1. Pb2PtO6 (Pmn2_1, no. 31): DFT-r2SCAN magnetic moment 0.00 μ_B/atom
2. CoMnF4 (C2/m): r²SCAN+U magnetic moment 0.83 μ_B/atom